NbWSe4 [Pmmn] | PBE+D3(BJ) | cell volume per atom: 20.4 Å³ per atom